First-principles data

- PbCdSSe (R3m): vdW-DF-C09 lowest optical-branch frequency at the BZ center (negative for an imaginary mode) 69.63 cm^-1
- alpha-Al₂O₃ (R3̄c), at 15 GPa: DFT (PBEsol) lowest optical-branch frequency at the BZ center (negative for an imaginary mode) 327.7 cm^-1, one-third of the trace of the high-frequency dielectric tensor 3.205; vs expt.: Al2O3 (R-3c) at ambient pressure: electronic permittivity = 3.1 (single crystal, 300 K)
- Ta₂AsP (P6̄m2): MACE-MPA-0 (machine-learned potential) lowest optical-branch frequency at the BZ center (negative for an imaginary mode) 95.77 cm^-1
- HfSnSi₂O₈ (I4̄): SevenNet-0 (machine-learned potential) lowest optical-branch frequency at the BZ center (negative for an imaginary mode) 147.0 cm^-1